First-principles data

Within HSE06 (partly with r2SCAN force constants) + T-matrix and Boltzmann transport, Naᵢ in wurtzite aluminum nitride in No. 186 (charge +1, no free-carrier scattering, 1e20 defects/cm³, averaged over directions) (remark: the same calculation in r2SCAN missed its lab check on dopants that give free carriers; the defect's scattering is probably a little low) is found to have a κph at 300 K for a 20 nm phonon-boundary scattering length of 28.2 W m⁻¹ K⁻¹, a κph at 300 K for a 100 nm phonon-boundary scattering length of 62.9 W m⁻¹ K⁻¹ and a κph at 300 K for a 1000 nm phonon-boundary scattering length of 127 W m⁻¹ K⁻¹.
Within detailed balance with unit sticking on optB88-vdW//rev-vdW-DF2, N₂O on the (111) surface of copper (remark: the same calculation in rev-vdW-DF2 missed its lab check on binding energies) is found to have a desorption rate constant at 200 °C, log10(k/s⁻¹) of 12.3, a desorption rate constant at 300 °C, log10(k/s⁻¹) of 12.5 and a desorption rate constant at 400 °C, log10(k/s⁻¹) of 12.6.
SiHCl₃(a) → SiHCl₂(a) + Cl(a) on the Si-terminated (110) face of Mo₃Si was studied in rev-vdW-DF2 (remark: this method missed its lab check; DFT didn't follow the whole path), where its activation energy from the adsorbed reactant equals 0.01 eV and its apparent activation barrier, referenced to the gas-phase reactant equals -0.48 eV.
A C atom (bonded to H, C and S, and to Si of the surface; one of 2 alike) of intact adsorbed thiophene on bare C54-TiSi2(001) (coverage 0.64 per nm²) was studied in r2SCAN ΔSCF on r2SCAN+rVV10 geometries (remark: its lab check passed, but had no case like this; the thin slab distorts; the surface is metastable, as it has a lower form), where its C 1s XPS peak position on a Fermi-referenced binding-energy scale calibrated with one measured line equals 284.70 eV.